Computed values

Sn₃GeS₈, two-dimensional crystal, +1% uniaxial strain along a shortest lattice vector by GGA-PBEsol => conduction-band effective mass 0.39 m₀
Al2PAs [F-43m] by revPBE => conduction-band effective mass 0.32 m₀
InGa₅P₃As₃ [Cm, monoclinic], -2.25% biaxial strain in the (001) plane by PBEsol+D3(BJ) => conduction-band effective mass 0.11 m₀
GeSi7 [Amm2], +1% biaxial strain in the (100) plane, other dimensions held by GGA-PBEsol => conduction-band effective mass 0.30 m₀
sodium lanthanum tungstate [I4̄, tetragonal] by r2SCAN+rVV10 => conduction-band effective mass 1.80 m₀
Mg₄Se₃Te [P3m1, trigonal] by GGA-PBEsol => conduction-band effective mass 0.19 m₀
C-type scandium oxide by DFT-LDA => conduction-band effective mass 1.09 m₀
Al3As2Sb [I-4m2], -0.75% uniaxial strain along [001] by GGA-PBE => conduction-band effective mass 0.11 m₀
rutile germanium dioxide by GGA-PBEsol => conduction-band effective mass 0.23 m₀
Li₂NbBiO₆ [R3, rhombohedral] by GGA-PBE => conduction-band effective mass 0.67 m₀
ScLuO3 [R-3c], on the lattice of YLuO3 by GGA-PBEsol => conduction-band effective mass 0.60 m₀
WMoO₆ [Cmm2, orthorhombic], -1.5% uniaxial strain along [001] by r²SCAN (remark: doubtful) => conduction-band effective mass 0.46 m₀
Cd₃Mg₄S₄Se₃ [R3m, rhombohedral], +1.2% biaxial strain in the (11-20) plane by DFT-LDA => conduction-band effective mass 0.16 m₀
SnGe₂Si₂ [Cm, monoclinic], +1% biaxial strain in the (001) plane by GGA-PBEsol (remark: doubtful: the gap is so narrow that the bands may be inverted) => conduction-band effective mass 0.24 m₀
magnesium silicon nitride [R3m, rhombohedral], +3% biaxial strain in the (0001) plane by AM05 => conduction-band effective mass 0.23 m₀
Zn₄TeSe₃ [P4̄3m, cubic], at 2 GPa by PBEsol+D3 => conduction-band effective mass 0.09 m₀
Ga₃Al₃As₂Sb₄ [Cm, monoclinic] by GGA-PBE => conduction-band effective mass 0.10 m₀
manganese sulfide [Cmc2₁, orthorhombic], +0.75% uniaxial strain along [100] by DFT-LDA (remark: doubtful) => conduction-band effective mass 1.28 m₀
LaBiAl₂O₆ [P4₂/mcm, tetragonal] by GGA-PBEsol => conduction-band effective mass 0.46 m₀
BaAl₂ZrO₆ [P2₁/m, monoclinic], at 3 GPa by GGA-PBEsol => conduction-band effective mass 0.64 m₀
tungsten sulfoselenide [P3̄m1, trigonal] by PBE+D3(BJ) (remark: doubtful) => conduction-band effective mass 0.44 m₀
AgTe [Pnma], -3.6% biaxial strain in the (001) plane by GGA-PBE => conduction-band effective mass 0.16 m₀
La₂ScAlO₆ [P4/mmm, tetragonal] by GGA-PBE => conduction-band effective mass 0.61 m₀
HfZr₃O₈ [C2/m, monoclinic], at 4 GPa by DFT-LDA => conduction-band effective mass 0.72 m₀
Al₄P₃As [I4̄2m, tetragonal], +1% biaxial strain in the (001) plane, other dimensions held by rSCAN => conduction-band effective mass 0.31 m₀
cubic strontium zirconate [Pm3̄m, cubic], at 7.5 GPa by GGA-PBEsol => conduction-band effective mass 0.46 m₀
BiSbSeTe₂, two-dimensional crystal, +1.6% uniaxial strain in its plane, at right angles to a shortest lattice vector by GGA-PBE => conduction-band effective mass 0.10 m₀
BaSrZr₂O₆ [R3m, rhombohedral] by GGA-PBEsol (remark: doubtful) => conduction-band effective mass 0.58 m₀
W₂TeO₉ [Cmmm, orthorhombic], +4.5% shear strain between [001] and [010] by GGA-PBE (remark: doubtful) => conduction-band effective mass 0.26 m₀
In₃Al₂P₃As₂ [Cm, monoclinic], +1.5% biaxial strain in the (001) plane, other dimensions held by GGA-PBEsol => conduction-band effective mass 0.07 m₀
W₃MoS₈ [Imm2, orthorhombic], -2% biaxial strain in the (010) plane by GGA-PBE (remark: doubtful) => conduction-band effective mass 0.49 m₀
Mg₃MnO₄ [Pm3̄m, cubic], +2% biaxial strain in the (001) plane, other dimensions held by GGA-PBEsol => conduction-band effective mass 0.32 m₀